Computed values

Q: What does GGA-PBEsol give for AgBr3Cl3Cs2Pb (Fmm2, orthorhombic) (remark: doubtful: the cell and its end members may not have kept one structure)?
A: The mixing enthalpy with respect to I4/m Cs2AgPbCl6 and I4/m Cs2AgPbBr6 is 4.099 meV atom⁻¹.

Task: estimate the rev-vdW-DF2 result for AgBrCl5Cs2Pb (I4, tetragonal) (remark: doubtful: it includes the strain energy of another functional's geometry).
Answer: mixing enthalpy with respect to I4/m Cs2AgPbCl6 and I4/m Cs2AgPbBr6 2.923 meV atom⁻¹